First-principles data

With PBEsol, we obtain for Hf3Ti [No. 221] a density of 11.95 g/cm³, a mean distance to the nearest neighbour of 3.060 Å, a lattice constant a of 4.327 Å, a mean distance from Hf to its 12 nearest neighbours of 3.060 Å and a mean distance from Ti to its 12 nearest neighbours of 3.060 Å.
Measurements on unstrained Mg2SiO4 (ringwoodite, Fd-3m) find a density of 3.563 g/cm³. With PBEsol, we obtain for Mg2SiO4 [Fd-3m] (-1.6% biaxial strain in the (001) plane) a density of 3.622 g/cm³, a mean distance to the nearest neighbour of 1.770 Å, a shortest distance from O to its first shell of neighbours of 1.666 Å, a longest distance from O to its first shell of neighbours of 1.666 Å and a strain normal to the (001) plane of 1.131 %.
Experiment gives AgLi (CsCl type, Pm-3m) a density of 5.99 g/cm³. Calculations on AgLi [No. 129] (2 + 2 superlattice) with PBEsol yield a density of 5.936 g/cm³, a mean distance to the nearest neighbour of 2.689 Å, a lattice constant a of 3.294 Å, a lattice constant c of 5.918 Å, a mean distance from Li to its 12 nearest neighbours of 2.889 Å and a mean distance from Ag to its 12 nearest neighbours of 2.878 Å.
In experiments on Lu (P63/mmc), the density is 9.84 g/cm³ (hcp) and a = 3.505, c = 5.549 Å (hcp, 297 K). With PBEsol, we obtain for Lu [No. 194] a density of 10.56 g/cm³, a mean distance to the nearest neighbour of 3.335 Å, a lattice constant a of 3.444 Å, a lattice constant c of 5.354 Å and a mean distance from the Lu site to its 12 nearest neighbours of 3.390 Å.
With PBEsol, we obtain for AlAsB2P2 [No. 156] a density of 3.536 g/cm³, a mean distance to the nearest neighbour of 2.072 Å, a lattice constant a of 3.345 Å, a lattice constant c of 8.988 Å and a mean distance from the B site to its 4 nearest neighbours of 2.027 Å.
When unstrained CdSe (zincblende, F-43m) is measured, the density is 5.74 g/cm³ (300 K). With PBEsol, we obtain for zinc-blende CdSe (+0.8% biaxial strain in the (001) plane) a density of 5.604 g/cm³, a mean distance to the nearest neighbour of 2.641 Å, a shortest distance from Se to its first shell of neighbours of 2.641 Å, a longest distance from Se to its first shell of neighbours of 2.641 Å and a strain normal to the (001) plane of -1.175 %.
Calculations on CdPb3 [No. 221] with r2SCAN yield a density of 10.42 g/cm³, a mean distance to the nearest neighbour of 3.459 Å, a lattice constant a of 4.891 Å, a mean distance from Pb to its 12 nearest neighbours of 3.459 Å and a mean distance from Cd to its 12 nearest neighbours of 3.459 Å.
With PBEsol, we obtain for C2TaZr [No. 129] (2 + 2 superlattice) a density of 10.46 g/cm³, a mean distance to the nearest neighbour of 2.215 Å, a lattice constant a of 3.216 Å, a lattice constant c of 9.094 Å, a mean distance from Zr to its 6 nearest neighbours of 2.298 Å and a mean distance from Ta to its 6 nearest neighbours of 2.251 Å.